First-principles data

- amorphous form of InGaZnO4, Ga atom (bonded to 4 O; 3.87 Å from the defect) at an O vacancy (charge 0; the missing O was bonded to 1 In and 3 Zn; nearest metals In at 1.5 Å, Zn at 2.0 Å, Zn at 2.1 Å, Zn at 2.2 Å and Ga at 3.9 Å): r²SCAN (remark: not checked against measurements; a learned potential made the glass; with the core hole its sign may differ) Ga 1s binding energy shift in the initial-state approximation, relative to the Ga mean in the pristine film 0.41 eV, initial-state gallium 1s core-electron binding energy minus that of the same atom without the defect 0.28 eV